elpasolite CrF6K2Na; r2SCAN; maximum spin magnetic moment on a single atom: 2.539 Bohr magnetons
O7Ti2V2 in P-1, No. 2, (010) surface plane, 15.0 Å thick film; PBEsol; maximum spin magnetic moment on a single atom: 1.535 Bohr magnetons
Ba3Ti2PbO9 in P-3m1, neutral Ba vacancy (site 2 of 2), 30-atom cell; r2SCAN; maximum spin magnetic moment on a single atom: 0.187 Bohr magnetons
GaMoO4 in I41md, No. 109; r2SCAN+D3(BJ); maximum spin magnetic moment on a single atom: 0.611 Bohr magnetons
Pt9Sc2V in P4/mmm, No. 123; TASK (remark: doubtful); maximum spin magnetic moment on a single atom: 1.795 Bohr magnetons
La2FeMoCu2Al10 in C2; MGGAC (remark: doubtful); maximum spin magnetic moment on a single atom: 1.928 Bohr magnetons
As2Cr in Pnn2, No. 34; r2SCAN; maximum spin magnetic moment on a single atom: 2.621 Bohr magnetons
NpI3 in P63/m, (0001) surface, 6.8 Å film; PBEsol+SOC (remark: not the ground state); maximum spin magnetic moment on a single atom: 3.758 Bohr magnetons; magnitude of the largest atomic orbital magnetic moment: 4.784 Bohr magnetons
Ba3Rh2BiO9 in P-3m1; PBEsol; maximum spin magnetic moment on a single atom: 0.774 Bohr magnetons
CuNb2O6 in P-1, No. 2, copper-site gold (AuCu), 1 of 4 replaced; PBEsol (remark: not the ground state); maximum spin magnetic moment on a single atom: 0.461 Bohr magnetons
LiSc2NbO6 in R3, Mo substituting for Nb, 1 in 4; PBEsol+U (remark: doubtful: differences from other cells or methods may come from unequal k-meshes, smearings or other settings); maximum spin magnetic moment on a single atom: 0.623 Bohr magnetons
Br3Mo in Pmmn, No. 59; LDA; maximum spin magnetic moment on a single atom: 0.000 Bohr magnetons